Calculated properties

r2SCAN ΔSCF predicts that an In atom (with a share of the trapped electrons; neighbours O at 2.12, 2.18 and 2.30 Å; nearest metal Ga at 3.04 Å; 1.62 Å from the defect) at an O vacancy (charge 0; the missing O was bonded to 3 In and 1 Ga; nearest metals In at 1.6 Å, In at 2.2 Å, In at 2.5 Å, Ga at 2.6 Å and Zn at 3.4 Å) in underdense amorphous InGaZnO4 of density 4.75 g/cm³ (remark: not checked against measurements; a learned potential made the glass) has a XPS chemical shift ΔEb of the In 3d level relative to its mean in the defect-free film of -0.58 eV.